W at the Σ3 (111)[1-10] symmetric tilt grain boundary in fcc Rh, one solute atom per 0.75 nm² | DFT (r2SCAN) (remark: not checked against measurements; the host has moments that may be an artifact) | free-surface segregation energy from a substitutional site in bulk Rh (negative if bound) (solute at its most stable site on either fracture surface): -0.36 eV
Co at the Mo/TiN coincidence phase boundary, (110) plane of Mo against the Ti-terminated (111) plane of TiN, one solute atom per 0.98 nm², with TiN strained 0.2% and -2.7% to fit a 14:13 surface-cell match at 0.8° rotation | DFT (r2SCAN) (remark: not checked against measurements; an idealized interface, with no sites tried inside the TiN) | segregation energy from a substitutional site in bulk Mo (negative if bound) (most stable site): -0.31 eV
dissociation of SF2Br into SFBr and F in the gas phase | CCSD(T)//ωB97X-D3(BJ) (remark: not checked against measurements) | bond dissociation energy at 0 K: 1.96 eV
alpha-quartz silicon(IV) oxide, Br-for-O substitution (BrO) | r2SCAN with HSE06 band edges (remark: this method missed its lab check) | highest stable charge: 1 e | lowest stable charge: -1 e
B20 CoSi (space group P213), r2SCAN structure | PBEsol + Boltzmann transport with a constant mean free path (remark: the same calculation in r2SCAN missed its lab check; may not be converged) | apparent carrier density from the size of the mean Hall coefficient at 295 K: 0.713 ×10²² cm⁻³ | Hall mobility at 295 K per nm of mean free path: 0.877 cm²/(V s)
polar orthorhombic (Pca21) Hf0.5Zr0.5O2 with Ce on 6.25% of the cation sites, epitaxially strained to the (001) plane of the polar phase at 0% biaxial strain, in its own lowest-energy orientation, single Hf15Zr15Ce2O64 SQS | DFT (r2SCAN) (remark: not checked against measurements) | shortest edge of the pseudocubic cell: 5.078 Å | middle edge of the pseudocubic cell: 5.107 Å | longest edge of the pseudocubic cell: 5.286 Å
loss of SiCl from adsorbed cyclo[C(CH2CH3)(SiCl)CHCHCHCH] to give EtCp(ads) and SiCl(ads) on IrSi(011) terminated by silicon (cell setting b < a < c) | harmonic transition-state theory on rev-vdW-DF2 (remark: this method missed its lab check on barriers) | log10 of the forward rate constant in s⁻¹ (200 °C): 7.6 | log10 of the forward rate constant in s⁻¹ (300 °C): 8.6 | log10 of the forward rate constant in s⁻¹ (400 °C): 9.2 | log10 of the backward rate constant in s⁻¹ (300 °C, per site at unit coverages): 8.7
indium gallium zinc oxide (InGaZnO4) (space group P2/m, monoclinic), defect pair of a Sn-for-Ga substitution and a Ga vacancy defect (SnGa–VGa), Ga and Zn ordered in rows, charge -1, spin 1/2, about C1 symmetry, nucleus: O with 2 Ga at 1.88 to 2.21 Å and 2 Zn at 1.98 to 1.99 Å, 2.55 Å from the atom with the most spin | hybrid DFT (HSE06) (remark: this charge is never the stable one) | principal ¹⁷O hyperfine value (smallest in size): -10.1 MHz | principal ¹⁷O hyperfine value (middle in size): -10.3 MHz | principal ¹⁷O hyperfine value (largest in size): -52.4 MHz | core-polarization part of the isotropic ¹⁷O hyperfine coupling: 11.6 MHz
NH3 adsorbed on the Si-terminated (112) surface of tetragonal MoSi2 | optB88-vdW//rev-vdW-DF2 (remark: the same calculation in rev-vdW-DF2 missed its lab check on binding energies) | harmonic free energy of adsorption at 10 Pa (200 °C): 0.23 eV | harmonic free energy of adsorption at 10 Pa (300 °C): 0.45 eV | harmonic free energy of adsorption at 10 Pa (400 °C): 0.67 eV
one Cu atom on a free-standing 1H-MoSe2 sheet with an isolated Mo vacancy | HSE06+rVV10 on r2SCAN+rVV10 geometries (remark: not checked against measurements; leaving the opening costs more; this method shows no barrier at that structure) | barrier to pass through the sheet from where it lands: -0.03 eV
gas-phase dissociative electron attachment e⁻ + CNMe → NMe + C⁻, parent molecule: methyl isocyanide | PBE0-D3(BJ)//ωB97X-D3(BJ) (remark: not checked against measurements) | thermochemical threshold energy at 0 K: 7.23 eV
monoclinic (P21/c) Hf0.5Zr0.5O2 with Sr on 3.12% of the cation sites and compensating vacancies on 1.56% of the O sites, clamped to the polar phase's (111) plane at -1% biaxial strain, in its own lowest orientation, one quasi-random Zr16Hf15SrO63 cell | r2SCAN+rVV10 (remark: the monoclinic phase is strongly distorted) | effective coordination number of O: 3.2 | mean bond length of O: 2.124 Å
amorphous Si3N4, surface groups: 4.3 NH2/nm² + 4.3 NH/nm², reaction N-[C3H7Cl2Si]* + Hf(NMe2)4 → N-Hf(NMe2)3* + [C3H7Cl2Si]NMe2 (Hf(NMe2)4 = tetrakis(dimethylamido)hafnium) at a full inhibitor layer of trichloro(propyl)silane (bound by Si(nPr)Cl3 + H* → SiC3H7Cl2* + HCl; 2.6 per nm²), less one molecule per cell,, lateral cell area: 1.16 nm² | optB88-vdW//r2SCAN+rVV10 (remark: not checked against measurements; its edge-sharing tetrahedra may be unusually reactive; one patch of a glass that a learned potential made; the separated products may be too high; the slab has a lower form) | reaction energy (from the separated reactants to the separated products): 0.01 eV
gas-phase reaction e + ReI5 → ReI4 + I⁺ + 2e | r2SCAN-D4//ωB97X-D3(BJ) (remark: not checked against measurements; includes a large, rough spin-orbit shift) | thermochemical threshold energy at 0 K: 11.92 eV
0.5 ML O(3-fold hollow)/Mo(110)-(2×1), C atom (in C8H8O2Ru; bonded to H, 2 C and Ru; one of 2 alike) of reacted tricarbonyl(1,3-cyclohexadiene)ruthenium (split into C8H8O2Ru (on Mo and O) and CO (on Mo)), 0.89 nm⁻² coverage | RPBE ΔSCF on r2SCAN+rVV10 geometries (remark: not checked against measurements; other products may be lower) | core-level C 1s binding-energy shift (relative to C bonded to H, 2 C and Ru in gaseous Ru(chd)(CO)3, 1.41, 1.43 and 2.19 Å from its heavy neighbours, after adding the adsorbate-free surface's work function): -2.16 eV
gaseous LuCl2⁻, singlet, anion of: lutetium dichloride | ωB97X-D3(BJ) | Lu-Cl distance (center to ligand): 2.474 Å | Cl-Lu-Cl angle: 175 degrees
an isolated pair of neutral Mg and W atoms, lowest electronic state found, relative to the separate atoms | scalar-relativistic MP2 (remark: not checked against measurements; lacks spin-orbit coupling, which matters here; less sure, as one determinant describes the pair poorly) | interaction energy (0.9 Å apart): 164.1 eV
gallium mononitride (GaN), defect pair of an O-for-N substitution and the H interstitial (O_N–H_i), ground-state structure at each charge state q | DD-r2SCAN (remark: not checked against measurements) | relaxation volume (charge 0): 3.6 Å³ | slope of the formation energy with tensile biaxial strain in the (001) plane (charge 0): -44 meV/% | slope of the formation energy with tensile strain under uniaxial stress along [100] (charge 0, minimum over orientations): -24 meV/% | slope of the formation energy with tensile strain under uniaxial stress along [100] (charge 0, maximum over orientations): 3 meV/%
aqueous-phase [GeF5(H2O)]−, six-coordinate octahedral, total spin 0 | ωB97M-V/SMD//B3LYP-D4 with no outer waters | HOMO energy: -12.244 eV | LUMO energy (may be a diffuse state): 0.716 eV | continuum solvation energy: -299.1 kJ/mol | dipole moment (about the center of mass): 8.26 D
CsCl-structured IrAl(110) on both sides of 7.9 F atoms per square nanometre, layers listed bottom to top, close-packed directions aligned | DFT (r2SCAN) (remark: an idealized interface; a lower structure may exist) | net Bader charge per area of the F: -7.7 e/nm²
amorphous 1:3:6 indium-gallium-zinc oxide, O atom (bonded to 1 Ga and 2 Zn; 3.25 Å from the defect) at an O vacancy holding one H (charge -1; as H on metal; the missing O was bonded to 1 In and 2 Zn; nearest metals Zn at 1.8 Å, In at 2.1 Å, Zn at 2.8 Å, Zn at 2.8 Å and Zn at 3.0 Å) | HSE06 on r2SCAN geometries (remark: such values missed their lab check; a learned potential made the glass; it may ionize in a larger cell; metals trap two of the electrons, and in HSE06 such forms are almost never as stable as charge +1) | quadrupole coupling C_Q of ¹⁷O: 5.34 MHz
monoclinic diarsenic triselenide, Sb-for-Se substitution (SbSe), Wyckoff position 4e, coordinated by 2 As at 2.45 Å on average | DD-RSH-CAM | distance from the Sb atom to its nearest neighbour, Se (charge +3): 2.66 Å | displacement of the Sb atom from the lattice site (charge +3): 1.89 Å | distance from the Sb atom to its nearest neighbour, As (charge +1): 2.73 Å | displacement of the Sb atom from the lattice site (charge +1): 0.58 Å | distance from the Sb atom to its nearest neighbour, As (charge 0): 2.68 Å | displacement of the Sb atom from the lattice site (charge 0): 0.28 Å
a-InGaO (In:Ga = 2:1), O atom (bonded to 2 In and 1 Ga; 2.92 Å from the defect) at an O vacancy holding one H (charge -1; as H on metal; the missing O was bonded to 3 In and 1 Ga; nearest metals In at 1.7 Å, Ga at 2.2 Å, In at 2.2 Å, Ga at 2.5 Å and Ga at 3.5 Å) | HSE06 on r2SCAN geometries (remark: such values missed their lab check; a learned potential made the glass; metals trap two of the electrons, and in HSE06 such forms are almost never as stable as charge +1) | quadrupole coupling C_Q of ¹⁷O: 3.71 MHz
AlH2Cp adsorbed on Al-terminated θ-CuAl2(001) | rev-vdW-DF2 | zero-point energy change on adsorption: 0.04 eV | work function change on adsorption (one adsorbate per 1.46 nm²): -0.24 eV | highest harmonic wavenumber of the adsorbate: 3149 cm-1